DFT results

When Na2CuPS4 (space group I-4, No. 82) is calculated with PET-OMAD-S (machine-learned potential), the formation energy is -0.70 eV per atom.

We ran hybrid DFT (HSE06) on TaAu3 (space group P6_3/mmc, No. 194) and found that its computed band gap is 0.00 eV.